Computed values

Task: estimate the r2SCAN on HSE06 geometries result for the complex formed by a substitutional C impurity at the Si site and a substitutional B impurity at the Si site (C_Si–B_Si) in β-Si3N4 (charge +1, spin 1, about Cs symmetry, nucleus: N with 3 Si at 1.73 to 1.75 Å, 2.79 Å from the atom with the most spin, mean of 2 alike).
Answer: quadrupole coupling eQVzz/h of ¹⁴N -1.90 MHz and net spin on the atom (in its Voronoi cell) 0.060 electrons

Q: What does r2SCAN+rVV10 give for Mo(110) with adsorbed WF6 and no other surface species or termination layer (molecularly adsorbed at 0.89 per nm²) (remark: this method missed its lab check; partly dissociated, with a bond stretched by over 18%; at best metastable, as a reacted form is lower in r2SCAN+rVV10)?
A: The adsorption energy (negative if bound) is -2.85 eV.

Task: estimate the DFT-r2SCAN result for a free-standing 0.44 nm thick (101) film of tetragonal Al3Ti (I4/mmm) (D022 structure, 5 atomic layers, both faces Al-terminated and cut 0.87 Å above the next Al layer) (remark: magnetic here, unlike the bulk, perhaps spuriously; functionals differ widely on its moments).
Answer: density of states at the Fermi level 0.328 states/(eV atom)

Task: estimate the ωB97X-D3(BJ) result for gaseous ClOF⁻ (doublet, anion of: fluorooxochlorine).
Answer: harmonic wavenumber (mode 1 of 4 in ascending order) 152 cm-1, harmonic wavenumber (mode 2 of 4 in ascending order) 154 cm-1, harmonic wavenumber (mode 3 of 4 in ascending order) 277 cm-1 and harmonic wavenumber (mode 4 of 4 in ascending order) 764 cm-1